First-principles data

Within rev-vdW-DF2//r²SCAN+rVV10, AlMe2Cl adsorbed on fluorinated rutile SnO2(110), with 4.7 terminal F and 4.7 bridging F per nm² (coverage 0.78 per nm², reacted: its Al on 2 F, rearranged, and in the adsorbate 1 Al-C bond opened and 1 C-C bond formed) (remark: not checked against measurements; electrons probably enter the slab's conduction band, so it's sensitive to the cell and method; depends on the slab's thickness; counts from the monomer, though the vapour can be largely dimers) is found to have an E_ads for reactive adsorption from the gas phase (negative if exothermic) of -3.84 eV.
O₃ adsorbed on GaN(0001) with 3/4 of the surface Ga atoms capped by H (coverage 0.95 per nm², reacted: split into O2H (with H from the surface, on Ga) and OH (with H from the surface, on Ga), 1 O-O bond opened) was studied in HSE06-D3//r²SCAN+rVV10 (remark: not checked against measurements; the slab has an unscreened polarization field; other products may be lower), where its E_ads for reactive adsorption from the gas phase (negative if exothermic) equals -7.35 eV.
Within r²SCAN+rVV10, HfCp(NMe2)3 adsorbed on bare β-Si3N4(0001) (coverage 0.67 per nm², reacted: split into HfC11H22N3 (on N and Si) and H (on N), 1 C-H bond opened) (remark: not checked against measurements; the surface is metastable, as it has a lower form; other products may be lower) is found to have an E_ads for reactive adsorption from the gas phase (negative if exothermic) of -6.26 eV.
CF2 adsorbed on amorphous Ta2O5 with 4.7 OH per nm² (coverage 0.79 per nm², reacted: CHF2 (with H from the surface, on O)) was studied in HSE06-D3//r²SCAN+rVV10 (remark: not checked against measurements; one small patch, and a learned potential made the glass; the surface is metastable, as it has a lower form; other products may be lower), where its E_ads for reactive adsorption from the gas phase (negative if exothermic) equals -3.44 eV.
CF₂ adsorption on the bare tetragonal-phase SrTiO₃(001) slab, TiO₂ termination (coverage 0.83 per nm², reacted: split into CF (on O and Ti) and F (on Sr and Ti), 1 C-F bond opened) was studied in rev-vdW-DF2//r²SCAN+rVV10 (remark: not checked against measurements; the real surface's reconstruction is left out; other products may be lower), where its E_ads for reactive adsorption from the gas phase (negative if exothermic) equals -3.35 eV.
Within r²SCAN+rVV10, OH adsorbed on hydroxylated α-Al2O3(0001), with 5.1 terminal OH and 5.1 bridging OH per nm² (coverage 0.73 per nm², reacted: OH2 (with H from the surface, on Al)) (remark: not checked against measurements; other products may be lower) is found to have an E_ads for reactive adsorption from the gas phase (negative if exothermic) of -1.47 eV.
SiMe3Cl adsorbed on hydroxylated monoclinic ZrO2(-111), with 2.3 terminal OH, 2.3 bridging OH and 2.3 H2O per nm² (coverage 0.75 per nm², reacted: split into SiC3H9 (on O) and Cl (on Zr), 1 Si-Cl bond opened) was studied in RPBE-D3//r²SCAN+rVV10 (remark: not checked against measurements; other products may be lower), where its E_ads for reactive adsorption from the gas phase (negative if exothermic) equals -1.18 eV.
Within HSE06-D3//r²SCAN+rVV10, NF3 adsorbed on bare MgO(100) (coverage 0.71 per nm², reacted: split into NF (on Mg and O) and 2 × F (on Mg), 2 F-N bonds opened) (remark: not checked against measurements; other products may be lower) is found to have an E_ads for reactive adsorption from the gas phase (negative if exothermic) of -1.15 eV.